DFT results

BiGeAsO6 in P312
functional: DFT (r2SCAN)
volume: 12 A^3/atom

AlRuSbS2 in Pca21
functional: r2SCAN+rVV10
volume: 19 A^3/atom

Ti2InN MAX phase
functional: DFT (r2SCAN)
volume: 14 A^3/atom

Au2Sb2TeSe in P-1
functional: r2SCAN+rVV10
volume: 26 A^3/atom

cubic N2 Rb1 Re1 in Fd-3m, cubic
functional: DFT (r2SCAN)
volume: 20 A^3/atom

monoclinic Ca1 Gd1 Mo1 O6 Ti1 in P21, monoclinic
functional: r2SCAN+U
volume: 12 A^3/atom

orthorhombic Ga3 In1 Se4 in Pnma, orthorhombic
functional: r2SCAN+rVV10
volume: 25 A^3/atom

cubic B12 Np1 in Fm-3m, cubic
functional: DFT (r2SCAN)
volume: 8 A^3/atom